According to PBE+D3(BJ), LaAl6 (P4/nbm) has a density of states within about 0.4 eV of the Fermi energy of 0.308 states/eV per atom.
According to DFT (PBEsol), tetragonal SrMnOsO₄ (I4mm) has an average volume per atom of 12.6 A^3/atom.
At the DFT-LDA level, rhombohedral TiSn₃S₈ (R3̄m) (remark: doubtful) shows a hole effective mass (harmonic mean over directions) of 0.871 m₀.
According to PET-MAD-S 1.6 (machine-learned potential), IrAgGa6 (P-6m2) (at 4 GPa) has an average volume per atom of 16.6 A^3/atom.
According to vdW-DF-cx, tetragonal ordered In₀.₅Al₀.₅O (P4/mmm) has a formation enthalpy of -1.59 eV atom⁻¹.
According to PBE+D3(BJ), hexagonal WSeTe (P6̄m2) ((0001) biaxial strain, ε = -0.75%) (remark: doubtful) has a static dielectric constant of 16.3.
According to MACE-MPA-0 (machine-learned potential), cubic CaCdCo₄O₈ (F4̄3m) (under 10 GPa pressure) has an average volume per atom of 10.5 A^3/atom.
At the DFT (PBE) level, hexagonal Ca₃TiCAs₂ (P6̄m2) shows a net spin moment of 0.00 μ_B/atom.
According to SevenNet-l3i5 (machine-learned potential), TaMnFe4 (P-6m2) has a shear modulus (VRH average) of 75.83 GPa, a Young's modulus (Voigt–Reuss–Hill average) of 193.2 GPa, a C11 of 249.4 GPa, a C12 of 90.85 GPa, a C13 of 84.63 GPa and a C33 of 263.4 GPa.
At the r2SCAN meta-GGA level, hexagonal LaAl₂ (P6/mmm) shows a density of states within about 0.2 eV of the Fermi energy of 0.513 states/eV per atom and an average electron speed at the Fermi level of 5.201 10⁵ m/s.
According to SevenNet-0 (machine-learned potential), CuZr (Pm-3m) (+3% biaxial strain in the (111) plane) has a strain energy Es of 15.66 meV/atom and a mean biaxial stress (tension positive) of 4.892 GPa.
At the Tersoff (force field) level, monoclinic ordered Ge₀.₅₆₂₅Si₀.₄₃₇₅ (Pm) ((100) biaxial strain, ε = -1.2%) shows a strain energy Es of 3.618 meV/atom and a mean biaxial stress (tension positive) of -2.288 GPa.
At the DFT-LDA level, BaSrIrO4 (I4mm) (remark: doubtful: it includes the strain energy of another functional's geometry) shows a formation enthalpy of -2.30 eV atom⁻¹.
According to SCAN, a 2D sheet of HfPtSe₂Te₂ (remark: doubtful) has an ionization energy of 4.91 eV.
At the HSE06 hybrid DFT level, trigonal BiSb₂Te₃ (P3m1) (remark: doubtful: the gap is so narrow that the bands may be crossed or inverted) shows a calculated smallest valence-to-conduction band gap at the same k-point of 0.147 eV.
According to DFT (PBEsol), hexagonal Hf₃Si₃N₈ (P6̄) has a hole effective mass (harmonic mean over directions) of 1.956 m₀.
According to PET-OMat-S (machine-learned potential), CoRhPt2Cu2 (Pmm2) has an average volume per atom of 13.5 A^3/atom.
At the DFT (PBEsol) level, GaAl3N4 (Cm) (Cm order with 46% unlike pairs) shows an energy difference ΔE with respect to the Pm ordered configuration of -0.654 meV/atom.
According to DFT (PBE), ZnHfO3 (Cm) has an average volume per atom of 12.8 A^3/atom.
At the DFT (PBEsol) level, orthorhombic ZrNiSi₂ (Pmn2₁) ((001) biaxial strain, ε = +1%) shows a density of states within about 0.2 eV of the Fermi energy of 0.277 states/eV per atom, a strain energy Es of 2.590 meV/atom and a mean biaxial stress (tension positive) of 3.062 GPa.
According to r2SCAN meta-GGA, orthorhombic Au₄PbSnP₄ (Amm2) ((001)-plane biaxial strain: -2.25%, cell clamped out of plane) has a strain energy Es of 15.26 meV/atom and a mean biaxial stress (tension positive) of -5.546 GPa.
At the CHGNet 0.3.0 (machine-learned potential) level, EuPd2Ge2 (P4/nmm) (at 12 GPa) shows an average volume per atom of 17.7 A^3/atom.
At the HSE06@PBE level, KAuTe5 (Ibam) shows a calculated bandgap of 0.89 eV.
At the DFT (PBEsol) level, tetragonal Li₂SrSnS₄ (I4̄2m) (under 3 GPa pressure) (remark: doubtful) shows an average electron effective mass of 0.80 m₀.
According to r2SCAN meta-GGA, delta-TiN (uniaxial strain ε = +1% along [001]) (remark: without LO-TO splitting) has a top zone-centre optical mode of 525 cm⁻¹.
At the HSE06@PBE level, Pb2SO5 (C2/m) shows a calculated smallest valence-to-conduction band gap at the same k-point of 4.501 eV.
According to DFT (PBEsol), trigonal ordered ZnS₀.₇₅Se₀.₂₅ (P3m1) ((112̄0) biaxial strain, ε = +0.5%) has a lowest q = 0 optical phonon frequency ν_opt (minus sign if imaginary) of 45.60 cm⁻¹, an average electronic part of the relative permittivity of 6.356 and a directionally averaged long-wavelength refractive index of 2.521.
According to SevenNet-l3i5 (machine-learned potential), rhombohedral ZrSi₄C₅ (R3m) has an average volume per atom of 11.7 A^3/atom.
According to r2SCAN meta-GGA, siderite (FeCO₃) has a density of states within about 0.2 eV of the Fermi energy of 0.823 states/eV per atom, a spin polarisation near the Fermi level of -100 % and a max. atomic spin moment ms of 3.677 μB. In experiments on it, the ordered moment is 5 μB (calcite type, for Fe, neutron diffraction).
At the HSE06@PBE level, a 2D sheet of ordered Ga₂S₀.₅SeTe₁.₅ shows a calculated bandgap of 0.77 eV.
According to PET-OMat-S (machine-learned potential), B2 MnNi ((110) biaxial strain, ε = -1.2%) (remark: not the ground state) has a strain energy Es of 3.328 meV/atom and a mean biaxial stress (tension positive) of -3.683 GPa.
According to LDA (VWN), a sheet of MnTe has a density of states within about 0.2 eV of the Fermi energy of 0.714 states/eV per atom, a spin polarisation near the Fermi level of 55.90 % and a max. atomic spin moment ms of 1.523 μB.